rev-vdW-DF2 predicts that an ordered monolayer of the alcohol C4H10O (R-OH → RO* + H*, R = butyl, H* on a surface anion) on bare monoclinic HfO2(-111) substrate (4.58 molecules/nm², 2 per cell) (remark: this kind of calculation missed its lab check; protons moved, so the layer isn't quite the equation's product) has a monolayer thickness (from the uncoated surface's top atom to the molecules', not counting H) of 4.6 Å.
rev-vdW-DF2 gives an ordered monolayer of the thiol C11H22S (R-SH → RS* + ½ H2, R = undec-10-enyl) on bare Cu(111) surface (3.64 molecules/nm², 1 per cell) (remark: this kind of calculation missed its lab check; without the metal adatoms that real thiolates bind) a monolayer thickness (from the uncoated surface's top atom to the molecules', not counting H) of 10.7 Å.